orthorhombic Ru3Cr in Pmmn
functional: HSE06
computed band gap: 0.00 eV

cubic Ag3CdCa4 in Im-3m
functional: HISS
computed band gap: 0.00 eV

rhombohedral Lu3Te2SeH3 in R32
functional: HSE06
computed band gap: 2.16 eV

MgZr2Rh in P4mm, (110) surface, 6.8 Å film
functional: WC
computed band gap: 0.00 eV

triclinic NaK3H4S4 in P1
functional: HSE06
computed band gap: 4.12 eV

rhombohedral yttrium monoxide in R-3m
functional: r2SCAN
computed band gap: 0.00 eV

cubic CrMo (110) in Fd-3m, 8.5 Å film
functional: r2SCAN
computed band gap: 0.00 eV

orthorhombic H4Hg2N2BrCl in Pmm2
functional: DD-RSH-CAM
computed band gap: 4.58 eV

Ta4CoSi in P4/mcc
functional: HSE06
computed band gap: 0.00 eV

B19′ TiNi (001), 4.6 Å film
functional: WC
computed band gap: 0.00 eV
observed: bulk TiNi (martensite, P21/m): band gap = 0 eV (metallic, no gap)

tetragonal Cu4ScY5 (110) in P4/mmm, 9.7 Å film
functional: HISS
computed band gap: 0.00 eV

cubic Al5Se8 in F-43m
functional: HISS
computed band gap: 0.00 eV

rhombohedral AcOH (10-10) in R-3m, 3.6 Å film
functional: r2SCAN
computed band gap: 3.21 eV

MnFe2B in I-4
functional: PBEsol
computed band gap: 0.00 eV

CdHgSSe in Pmn21, (100) surface, 10.6 Å film
functional: HISS
computed band gap: 2.19 eV

monoclinic ZrMg2O4 (010) in C2/m, 5.0 Å film
functional: HISS+SOC
computed band gap: 2.84 eV

tetragonal PbSnLa2O2 in P4mm
functional: HISS
computed band gap: 0.00 eV

tetragonal AlZnFe2 in I-4m2
functional: PBEsol+DMFT
computed band gap: 0.00 eV

trigonal dihafnium sulfide (11-20) in P-3m1, 8.5 Å film
functional: HISS+SOC
computed band gap: 0.00 eV

tetragonal InAlAg2La in P4/mmm
functional: HSE06
computed band gap: 0.00 eV

orthorhombic Al3As2Sb in Pmn2_1
functional: TASK
computed band gap: 1.53 eV

InZrSc, thin film exposing the (100) face, about 8 Å thick, with Ga for the outermost In
functional: r2SCAN
computed band gap: 0.00 eV

tetragonal SnHf3Te4 in I4mm
functional: r2SCAN
computed band gap: 0.16 eV

Rb2KTaNb2O9 in P3m1
functional: HSE06
computed band gap: 4.02 eV

Pt7Ag5 in P2/m
functional: BLYP
computed band gap: 0.00 eV

Ag3Au3O4 in R-3m
functional: AM05
computed band gap: 0.00 eV

rhombohedral DyNaSe2 in R-3m
functional: HSE06
remark: doubtful: the run may have ended in a false, metastable or unconverged electronic or spin state
computed band gap: 0.00 eV

orthorhombic Au4Pd3 (010) in Immm, 7.9 Å film
functional: HSE06
computed band gap: 0.00 eV

NbWMo2 in F-43m, (110) surface, 6.7 Å film
functional: PBEsol
computed band gap: 0.00 eV

cubic AlZnTi6 in Pm-3
functional: AM05
computed band gap: 0.00 eV

rhombohedral AlNiCo2 (11-20) in R3m, 3.8 Å film
functional: r2SCAN
computed band gap: 0.00 eV

monoclinic InCuSTe in Cc
functional: HSE06
computed band gap: 1.11 eV